| Formula | Space group | System | Functional | Remark | Result | experimental value |
|---|---|---|---|---|---|---|
| Hf2W2N3 | Imm2, #44 | - | PBEsol | without LO-TO splitting | highest phonon wavenumber at q = 0 (without LO–TO splitting) 639 1/cm | - |
| PtAl7 | C2/m, #12 | - | AM05 | - | electronic DOS in a window of about ±0.2 eV centered on the Fermi energy 0.335 states/eV per atom | - |
| Al3P2As | Imm2, #44 | - | r2SCAN | - | longest Al bond length in the first coordination shell 2.452 Å | - |
| Hf2N2S | I4/mmm, #139 | - | r2SCAN | - | average volume per atom 20.0 Å^3/atom | - |
| LaNi3Ag2 | Cmmm | - | HSE06 | - | average volume per atom 16.9 Å^3/atom | - |
| Ba2CoO3 | Immm, #71 | - | r2SCAN | without LO-TO splitting | highest phonon wavenumber at q = 0 (without LO–TO splitting) 481 1/cm | - |
| MoAu3 | Pmmn | - | r2SCAN | - | calculated Eg 0.00 eV | - |
| LaAuSb2 | P4/nmm, #129 | using the LaCoSb2 cell parameters | PBEsol | - | lowest zone-center optical phonon frequency (negative if imaginary) 51.17 1/cm | - |
| Ti2Al | I4/mmm, #139 | - | LDA | - | average volume per atom 15.8 Å^3/atom | - |
| SrBi2O4 | R-3m | +3% uniaxial strain along [11-20] | rVV10 | - | unit-cell edge length c 29.47 Å; crystallographic density Dx 6.815 g/cm3; average nearest-neighbor distance ⟨dNN⟩ 2.199 Å; smallest first-neighbour distance of strontium 2.556 Å; longest Sr bond length in the first coordination shell 2.599 Å; strain averaged over the two transverse directions -1.318 % | unstrained SrBi2O4 (C2/m): density 7.392 g/cm³ (from XRD lattice parameters) |
| In3Al2AsSb4 | R3m | - | PET-MAD-S 1.6 (machine-learned potential) | - | average volume per atom 31.3 Å^3/atom | - |
| ordered In0.25Al0.75Sb | I-42m, #121 | - | r2SCAN | - | lowest zone-center optical phonon frequency (negative if imaginary) 59.99 1/cm; direction-averaged lattice contribution to the thermal conductivity at room temperature 21.14 W/(m K); basal-plane (⊥ c) lattice thermal conductivity at room temperature 21.82 W/(m K); lattice contribution to the c-axis thermal conductivity at room temperature 19.79 W/(m K); average lattice thermal conductivity of the isotopically pure crystal at room temperature 21.43 W/(m K) | - |
| GaAl2N3 | I4/mmm, #139 | biaxially strained by -0.8% in the (001) plane | r2SCAN | - | lattice parameter a 2.877 Å; unit-cell edge length c 12.41 Å; crystallographic density Dx 5.357 g/cm3; average nearest-neighbor distance ⟨dNN⟩ 2.023 Å; smallest first-neighbour distance of gallium 2.034 Å; longest Ga bond length in the first coordination shell 2.104 Å | - |
| Sr2HfO4 | Pbam, #55 | biaxially strained by -3% in the (001) plane | r2SCAN | - | calculated direct band gap 3.915 eV | - |
| CdGaAlSSe3 | P1, #1 | biaxially strained by +1% in the (001) plane | HSE06 | - | longest Cd bond length in the first coordination shell 2.667 Å; perpendicular strain ε⊥ along the (001) normal -1.135 % | - |
| ordered W1.5Mo1.5Ru | P-4m2, #115 | - | SOGGA | - | electronic DOS in a window of about ±0.2 eV centered on the Fermi energy 1.034 states/eV per atom | - |